DFT results

monoclinic LaVOSe$_{2}$ (C2/m), Sn$_{V}$ defect (12-fold site), 1 out of 6 by r2SCAN meta-GGA (remark: doubtful) -> substitution energy E$_{sub}$ 2.25 eV
hexagonal Nb$_{2}$Cu$_{3}$Al (P6$_{3}$/mmc), Zr$_{Nb}$ defect, 1 out of 12 by HSE06 hybrid DFT -> substitution energy E$_{sub}$ -0.43 eV
hexagonal CaPt$_{4}$Ga$_{6}$ (P$\bar{6}$m2), Hg$_{Ga}$ defect (5-fold site), 1 out of 18 by DFT (PBEsol) -> substitution energy E$_{sub}$ 1.28 eV
orthorhombic La$_{5}$Ni$_{2}$Al (Fmmm), Cu$_{Ni}$ defect, 1 out of 8 by DFT-LDA (remark: doubtful: it includes the strain energy of another functional's geometry) -> substitution energy E$_{sub}$ 0.15 eV